Calculated properties

Task: estimate the LDA result for C₃H₄I₂O₂ (P2₁/c) (external pressure of 1 GPa).
Answer: conduction-band effective mass 2.96 m_0